Calculated properties

NbTa2Al6 (space group C222, No. 21) was studied in r²SCAN, where its volume equals 16.6 Å³ per atom.